We ran MS0 on PdB (P-3m1) and found that its D(E) averaged from about 0.2 eV below to about 0.2 eV above E_F is 0.094 states/eV per atom. When VTa2Si6 (#21) is calculated with DFT-r2SCAN, the formation energy from the elements is -0.44 eV/atom. We ran DFT-PBEsol on Ca2ZnO2Br2 (C2/m) and found that its cell volume per atom is 19.0 Å³ per atom. When Al2Mg6N (#225) (on the lattice of Mg6In2N) is calculated with HSEsol+SOC, the D(E) averaged from about 0.2 eV below to about 0.2 eV above E_F is 0.396 states/eV per atom. We ran DFT-PBEsol on A15 V3Si (Pm-3n) (-3% uniaxial strain along [110], other dimensions held) and found that its D(E) averaged from about 0.2 eV below to about 0.2 eV above E_F is 1.391 states/eV per atom, its E_strain is 8.982 meV/atom and its uniaxial stress σ (positive in tension) is -9.001 GPa. When NiCoHfSi3 (#160) (+1% biaxial strain in the (0001) plane, other dimensions held) is calculated with DFT-r2SCAN (remark: without LO-TO splitting), the ω_max(Γ) is 336 cm-1. We ran DFT-r2SCAN on ScInN2 (Pmm2) and found that its m_e* is 0.34 m0. We ran DFT-HSE06 on BiNbO4 (bismuth orthoniobate) (#36) (remark: doubtful) and found that its m_e* is 0.91 m0. We ran DFT-HSE06 on ordered In0.2Ga0.2Al0.6N (#160) and found that its theoretical smallest direct gap is 2.446 eV. When Ca4Cl5F3 (#6) is calculated with r2SCAN+D3(BJ)-ATM, the m_e* is 1.06 m0. We ran WC on L21 AlRu2Nb (+1.6% uniaxial strain along [001], other dimensions held) and found that its D(E) averaged from about 0.2 eV below to about 0.2 eV above E_F is 0.075 states/eV per atom. When Ba2AlNbO6 (Fm-3m) is calculated with PET-OMAD-S (machine-learned potential), the bulk modulus B is 164 GPa. We ran rev-vdW-DF2 on GaBNAs (Amm2) (remark: without LO-TO splitting) and found that its ω_max(Γ) is 1346 cm-1. We ran DFT-HSE06 on Hf3TiRh2 (P4mm) (-1.5% biaxial strain in the (001) plane) and found that its theoretical energy gap is 0.00 eV. When ilmenite-type lithium metatantalate is calculated with DFT-HSE06 (remark: doubtful: it includes the strain energy of another functional's geometry), the formation energy from the elements is -2.78 eV/atom. In experiments on LiTaO3 (hexagonal, R3c), the formation enthalpy is -1419.2 kJ/mol, or -2.9418 eV/atom (298 K). When Nb2S (#129) (+3% uniaxial strain along [110]) is calculated with rVV10, the theoretical energy gap is 0.00 eV. We ran DFT (LDA) on TlK2AsBr6 (#146) and found that its m_e* is 0.40 m0. We ran DFT-HSE06 on TaW2Si2C5 (#156) and found that its formation energy from the elements is 0.29 eV/atom. We ran PET-OMAD-S (machine-learned potential) on ordered SnSe0.5Te0.5 (#166) and found that its lowest ω_opt(Γ) (< 0 if imaginary) is 22.29 cm-1. We ran DFT-HSE06 on HgF2 (mercury difluoride) (#62) and found that its theoretical smallest direct gap is 2.755 eV. We ran vdW-DF3-opt2 on SnSSe (P-3m1) and found that its theoretical smallest direct gap is 1.077 eV. We ran DFT-HSE06 on cubic antiperovskite Ca3GeO (#221) (-0.75% uniaxial strain along [001]) (remark: without LO-TO splitting) and found that its ω_max(Γ) is 352 cm-1. We ran SevenNet-l3i5 (machine-learned potential) on CuZrGe (#129) and found that its bulk modulus B is 139 GPa. We ran DFT-HSE06 on AlCu5 (#216) and found that its bulk modulus B is 116 GPa.